Compound  Case  Functional  Remark  IP [eV]
Ga1 In3 S1 Se3  ultrathin sheet  r²SCAN  doubtful  6.20
Mo1 Se4 W1  ultrathin sheet, +0.75% uniaxial strain along a shortest lattice vector  GGA-PBEsol  doubtful: the k-points may have missed a band edge, or a crossing of bands  5.27
SnTe  sheet  LDA  -  4.29
lithium bromide (LiBr)  ultrathin sheet, +3.2% biaxial strain in its plane  GGA-PBEsol  -  7.17
lead(II) selenide (PbSe)  ultrathin sheet  GGA-PBEsol  -  4.40
Hf1 S2 Se2 Ti1  ultrathin sheet  HSE03  -  6.03
InGaSSe  sheet, +2% uniaxial strain along a shortest lattice vector  HSE03  doubtful  6.39
HfZrTiSe6  sheet, +1.5% biaxial strain in its plane  HSE  -  5.90